Simulation summary

crystal  system  theory  remark  Al 2p3/2 BE shift from the substrate signal [eV]
hydroxylated α-Al2O3(0001), with 15.3 bridging OH per nm²  surface Al atom (bonded to 5 O; 1.4 Å below the adsorbate-free surface's top heavy atom) beside intact adsorbed PF5, coverage 0.73 per nm²  HSE06 ΔSCF on r²SCAN+rVV10 geometries  its lab check passed, but had no case like this; at best metastable, as a reacted form is lower; a bond of the surface opens  0.58